Computed values

HSEsol run on Ti3V3Mo2WCo3 (space group Imm2) finished: V/N = 13.1 Å3/atom
DFT-PBEsol run on ordered Mg₀.₅Hg₀.₅GeAs₂ (space group I-4, No. 82), -2.4% uniaxial strain along [001] finished: calculated band gap = 0.00 eV
DFT-r2SCAN run on Mg2NiN2 (space group Fmmm) finished: V/N = 11.3 Å3/atom
DFT-PBEsol run on Mg3Hg2O5 (space group R-3m) finished: ΔHf = -1.71 eV atom⁻¹
DFT (LDA) run on ordered In₀.₅Ga₀.₅Te₀.₅S₂.₅ (space group P1, No. 1) finished: lowest zone-center optical phonon frequency (negative if imaginary) = 50.32 cm⁻¹
AM05 run on Ti2TaW3 (space group Cmmm) finished: ΔHf = 0.03 eV atom⁻¹
DFT-r2SCAN run on AlPd₃ intermetallic (space group Pm-3m, No. 221) finished: ΔHf = -0.61 eV atom⁻¹
LDA (VWN) run on MnCu2Sb (space group Fm-3m) finished: density of states N(E) averaged over approximately EF ± 0.2 eV = 0.504 states/eV per atom, ⟨vF⟩ = 4.287 10⁵ m/s, spin polarization near the Fermi level = -38.29 %, largest local magnetic moment (spin contribution) = 3.559 μ_B
DFT-r2SCAN run on CdAg (space group R-3m) finished: ρ_calc = 9.711 g/cm³, mean NN distance = 2.957 angstrom, lattice constant a = 3.017 angstrom, mean distance between the cadmium site and the 12 closest atoms = 2.987 angstrom
DFT-r2SCAN run on sodium lithium oxide Na₂LiO₉ (space group Imm2, No. 44) finished: avg. distance from Na to its 6 NNs = 2.400 angstrom
vdW-DF3-opt2 run on TiMoSi₃C₅ (space group P3m1, No. 156), +2% biaxial strain in the (0001) plane finished: density of states N(E) averaged over approximately EF ± 0.2 eV = 0.339 states/eV per atom, strain energy per atom = 11.86 meV/atom, average in-plane normal stress (+ tensile, − compressive) = 8.149 GPa
DFT-r2SCAN run on LuTeCl (space group P4/nmm) finished: calculated Eg (direct) = 1.090 eV
DFT-r2SCAN run on Sc2InGaO6 (space group P-3m1) finished: reciprocal of the direction-averaged inverse hole effective mass = 0.779 m_0
r2SCAN+D3(BJ) run on calcium magnesium vanadium iodide CaMgVI₆ (space group P312, No. 149), +2% biaxial strain in the (0001) plane, other dimensions held finished: lowest zone-center optical phonon frequency (negative if imaginary) = 45.55 cm⁻¹
DFT-PBEsol run on PtSbTe (space group Pmn2₁, No. 31) finished: bulk modulus K = 105 GPa
DFT-r2SCAN run on potassium lithium telluride KLiTe (space group P4/nmm, No. 129) finished: ΔHf = -1.28 eV atom⁻¹
DFT-r2SCAN run on ordered W₀.₅Mo₀.₅Ge₀.₇₅Si₁.₂₅ (space group P4mm, No. 99) finished: lattice constant a = 4.597 angstrom, unit cell dimension c = 7.952 angstrom, ρ_calc = 9.071 g/cm³, mean NN distance = 2.607 angstrom
DFT-HSE06 run on HgGa₂Se₂Te₂ (space group C2, No. 5) finished: calculated band gap = 1.45 eV
r2SCAN+rVV10 run on ordered Al₂Se₂.₅S₀.₅ (space group P1, No. 1) finished: V/N = 24.1 Å3/atom
GFN1-xTB (tight binding) run on ordered Ge₀.₂₅Si₀.₇₅ (space group I-42d, No. 122), +3% uniaxial strain along [100] finished: strain energy per atom = 5.434 meV/atom, uniaxial stress (+ tensile, − compressive) = 2.629 GPa
DFT-r2SCAN run on Zn₆S₂Te₃Se (space group P1, No. 1) finished: calculated band gap = 1.72 eV
DFT-PBEsol run on CsCuC2 (space group P4/mmm) finished: Hill-averaged shear modulus GH = 13.15 GPa, E_VRH = 34.38 GPa, second-order elastic constant C11 = 24.98 GPa, second-order elastic constant C12 = 14.80 GPa, second-order elastic constant C13 = 0.19 GPa
DFT-r2SCAN run on strontium manganese antimonide SrMn₂Sb₂ (space group I4/mmm, No. 139), at 0.5 GPa finished: magnetic moment per atom = 0.00 Bohr magnetons per atom
DFT-PBEsol run on K₂PoI₆ (space group I4/m, No. 87) finished: effective mass of electrons = 0.56 m_0